At the vdW-DF-cx level, the $\mathrm{Bi_{V}}$ defect in α-Zn$_{3}$V$_{2}$O$_{8}$ (1 in 4) shows a computed gap between the highest occupied and lowest unoccupied levels of 1.085 eV.
At the r2SCAN+D3(BJ) level, a titanium substitutional on mercury (TiHg) in stannite-type Cu2HgSnTe4 (1 in 4) shows a computed gap between the highest occupied and lowest unoccupied levels of 0.000 eV.
At the HSE06 level, a neutral Si vacancy in Cd2SiO4 [Fddd] (28-atom cell) shows a computed gap between the highest occupied and lowest unoccupied levels of 0.913 eV, a total spin moment per cell of 4 Bohr magnetons and a maximum local spin moment of 0.944 Bohr magnetons.
According to r2SCAN, the $\mathrm{Mo_{Ge}}$ defect in post-perovskite MgGeO$_{3}$ [Cmcm, No. 63] (1 in 6) has a computed gap between the highest occupied and lowest unoccupied levels of 0.718 eV.
At the DD-RSH-CAM level, the $\mathrm{W_{Ta}}$ defect in rhombohedral Ba$_{2}$BiTaO$_{6}$ (1 in 4) shows a computed gap between the highest occupied and lowest unoccupied levels of 2.158 eV, a total spin moment per cell of 1 Bohr magnetons and a maximum local spin moment of 0.770 Bohr magnetons.
According to HSE06, the $\mathrm{Mo_{Ge}}$ defect (site 5 of 6) in monoclinic GeS$_{2}$ [Pc, No. 7] (1 in 12) has a computed gap between the highest occupied and lowest unoccupied levels of 1.449 eV.
According to DD-PBE0, the $\mathrm{Bi_{Ge}}$ defect in willemite-type Zn$_{2}$GeO$_{4}$ (1 in 6) has a computed gap between the highest occupied and lowest unoccupied levels of 2.485 eV, a total spin moment per cell of 1 Bohr magnetons and a maximum local spin moment of 0.303 Bohr magnetons.
According to HSE06, the neutral $\mathrm{v_{Hg}}$ defect in orthorhombic Ba$_{2}$HgSb$_{2}$ [Cmc2$_{1}$, No. 36] (30-atom cell) has a computed gap between the highest occupied and lowest unoccupied levels of 0.000 eV.
According to SOGGA11, the neutral $\mathrm{Mn_{Cr}}$ defect in rhombohedral Mn$_{2}$Cr$_{3}$AlS$_{8}$ [R-3m, No. 166] (28-atom cell) has a computed gap between the highest occupied and lowest unoccupied levels of 0.000 eV.
According to r2SCAN, the $\mathrm{Ru_{Lu}}$ defect in monoclinic LuVO$_{4}$ [C2/c, No. 15] (1 in 4) has a computed gap between the highest occupied and lowest unoccupied levels of 0.636 eV.
At the r2SCAN level, the neutral $\mathrm{Pd_{i}}$ defect in tetragonal PbPdF$_{4}$ [I4/mcm, No. 140] (24-atom cell) shows a computed gap between the highest occupied and lowest unoccupied levels of 0.211 eV.
According to PBE0, the $\mathrm{As_{Po}}$ defect (site 2 of 2) in hexagonal Cs$_{3}$PoSe [P-6, No. 174] (1 in 6) has a computed gap between the highest occupied and lowest unoccupied levels of 1.914 eV, a total spin moment per cell of 1 Bohr magnetons and a maximum local spin moment of 0.336 Bohr magnetons.
According to r2SCAN, the $\mathrm{I_{Te}}$ defect (site 3 of 4) in monoclinic HgZn$_{2}$SeTe$_{2}$ [Cm, No. 8] (12.5% I) has a computed gap between the highest occupied and lowest unoccupied levels of 0.000 eV.
According to vdW-DF3-opt2, the neutral $\mathrm{F_{i}}$ defect in orthorhombic GaB$_{4}$P$_{5}$ [Imm2, No. 44] (30-atom cell) has a computed gap between the highest occupied and lowest unoccupied levels of 0.000 eV.
According to r2SCAN, Re substituting for Ge in cristobalite-like GeSe2 [I-42d] (1 in 10) has a computed gap between the highest occupied and lowest unoccupied levels of 0.687 eV.
According to optB88-vdW, the $\mathrm{Te_{Bi}}$ defect (site 1 of 2) in rhombohedral NaScBi$_{2}$O$_{6}$ [R3, No. 146] (1 in 8) has a computed gap between the highest occupied and lowest unoccupied levels of 0.000 eV.
According to vdW-DF3-opt1, Cd3In2O6 [R3m] has a computed gap between the highest occupied and lowest unoccupied levels of 0.000 eV.
According to HSE06+SOC, the neutral $\mathrm{H_{i}}$ defect in trigonal Ca$_{2}$PbI$_{6}$ [P-31m, No. 162] (27-atom cell) has a computed gap between the highest occupied and lowest unoccupied levels of 1.956 eV, a total spin moment per cell of 0.985 Bohr magnetons, a maximum local spin moment of 0.248 Bohr magnetons and a maximum magnitude of the site-projected orbital moment of 0.006 Bohr magnetons.
According to LDA, monoclinic Sn$_{4}$SeTe$_{3}$ [P2/c, No. 13] has a computed gap between the highest occupied and lowest unoccupied levels of 0.122 eV.
According to r2SCAN, the $\mathrm{Al_{In}}$ defect in rhombohedral AgInSe$_{2}$ [R-3m, No. 166] (1 in 7) has a computed gap between the highest occupied and lowest unoccupied levels of 0.000 eV.
At the HSE06 level, the $\mathrm{Ir_{Co}}$ defect in CsCl-type ScCo (1 in 16) (remark: doubtful: the moment doesn't fit the electron count, so bands are partly filled on this k-mesh) shows a computed gap between the highest occupied and lowest unoccupied levels of 0.000 eV, a total spin moment per cell of 4.5 Bohr magnetons and a maximum local spin moment of 1.484 Bohr magnetons.
According to PBEsol, Ga substituting for Pb (site 2 of 3) in Pb4SeTe3 [Pmmm] (1 in 16) has a computed gap between the highest occupied and lowest unoccupied levels of 0.000 eV.
According to DD-r2SCANH, the $\mathrm{Ag_{Ti}}$ defect in anatase TiO$_{2}$ [I4$_{1}$/amd, No. 141] (1 in 10) has a computed gap between the highest occupied and lowest unoccupied levels of 1.911 eV, a total spin moment per cell of 1 Bohr magnetons and a maximum local spin moment of 0.357 Bohr magnetons.
At the r2SCAN+rVV10 level, the $\mathrm{Sb_{Te}}$ defect in hexagonal MoSeTe [P6$_{3}$mc, No. 186] (25% Sb) shows a computed gap between the highest occupied and lowest unoccupied levels of 0.000 eV and a computed largest energy gap near the Fermi level of 0.206 eV.